When trigonal ordered AlSe0.75S0.25 (space group P3m1, #156) (+1.6% biaxial strain in the (0001) plane, other dimensions held) is calculated with PBEsol+D3(BJ), the theoretical smallest valence-to-conduction band gap at the same k-point is 1.924 eV.